Simulation summary

When NaCuTeSe3 [P21/m] is calculated with r²SCAN+rVV10, the field gradient Vzz (Na) is -0.41 ×10²¹ V/m², the field gradient's asymmetry (Na) is 0.29, the quadrupole coupling size (Na) is 1.04 MHz, the highest NQR line (Na) is 0.526 MHz, the field gradient Vzz (Cu) is -2.25 ×10²¹ V/m² and the field gradient's asymmetry (Cu) is 0.67.
We ran r²SCAN on rubidium indium molybdate (RbInMo2O8) [Pnma] and found that its field gradient Vzz (Rb) is -2.12 ×10²¹ V/m², its field gradient's asymmetry (Rb) is 0.12, its quadrupole coupling size (Rb) is 6.83 MHz, its highest NQR line (Rb) is 3.42 MHz, its field gradient Vzz (In) is -1.30 ×10²¹ V/m² and its field gradient's asymmetry (In) is 0.90.
We ran r²SCAN on thortveitite-type scandium digermanate and found that its field gradient Vzz (Sc) is 3.07 ×10²¹ V/m², its field gradient's asymmetry (Sc) is 0.83, its quadrupole coupling size (Sc) is 16.3 MHz, its highest NQR line (Sc) is 3.23 MHz, its field gradient Vzz (Ge) is 5.33 ×10²¹ V/m² and its field gradient's asymmetry (Ge) is 0.09.
When FeGaF5 [Immm] is calculated with r²SCAN+U, the field gradient Vzz (Fe) is 11.4 ×10²¹ V/m², the field gradient's asymmetry (Fe) is 0.60, the field gradient Vzz (Ga) is -1.02 ×10²¹ V/m², the field gradient's asymmetry (Ga) is 0.85, the quadrupole coupling size (Ga) is 4.21 MHz and the highest NQR line (Ga) is 2.34 MHz.
We ran r²SCAN on NiPdPtSn [P4/nmm] and found that its field gradient Vzz (Ni) is 1.92 ×10²¹ V/m², its field gradient's asymmetry (Ni) is 0.00, its quadrupole coupling size (Ni) is 7.53 MHz, its highest NQR line (Ni) is 3.76 MHz, its field gradient Vzz (Pd) is 4.69 ×10²¹ V/m² and its field gradient's asymmetry (Pd) is 0.00.
We ran r²SCAN on Y2Mn3FeGe4 [P-4m2] and found that its field gradient Vzz (Y) is -1.44 ×10²¹ V/m², its field gradient's asymmetry (Y) is 0.17, its field gradient Vzz (Fe) is 1.46 ×10²¹ V/m² and its field gradient's asymmetry (Fe) is 0.00.
We ran r²SCAN on RbTlSbF5 [Cmcm] and found that its field gradient Vzz (Sb) is -31.2 ×10²¹ V/m², its field gradient's asymmetry (Sb) is 0.13, its quadrupole coupling size (Sb) is 410 MHz and its highest NQR line (Sb) is 123 MHz.
When Na2SrCeTe4 [P2/m] is calculated with r²SCAN+rVV10, the field gradient Vzz (Sr) is 1.49 ×10²¹ V/m², the field gradient's asymmetry (Sr) is 0.58, the quadrupole coupling size (Sr) is 11.0 MHz and the highest NQR line (Sr) is 1.78 MHz.